{"compound": "Ag1 Cu2 Nb1 Se4", "space_group": "P-42m", "system": "Nb-on-Cu antisite", "method": "r2SCAN+rVV10 with HSE06 band edges", "no. of unpaired e⁻ (charge +2)": 0.00, "no. of unpaired e⁻ (charge +1)": 1, "no. of unpaired e⁻ (charge -1)": 1}
{"compound": "K4 O4 Sn1", "space_group": "P-1", "system": "substitutional Ba impurity at the K site, Wyckoff position 2i (0.26, 0.91, 0.33)", "method": "r2SCAN with HSE06 band edges", "remark": "further charges may be stable", "no. of unpaired e⁻ (charge +1)": 0.00, "no. of unpaired e⁻ (charge 0)": 1}